Simulation summary

Task: estimate the RPBE ΔSCF on r2SCAN+rVV10 geometries result for an F atom (in C4HF6; bonded to C; F-C 1.31 Å; one of 2 alike) of reacted hexafluorobutadiene (turned into C4HF6 (with H from the slab, on Ru)) on ruthenium (0001) bearing a complete H adlayer in the fcc positions (at a coverage of 0.99/nm²) (remark: not checked against measurements; other products may be lower).
Answer: chemical shift ΔEb of the F 1s photoelectron line against C4F6 vapour (F on C, 1.31 Å from its non-hydrogen neighbour) once the substrate's work function before adsorption is added -2.16 eV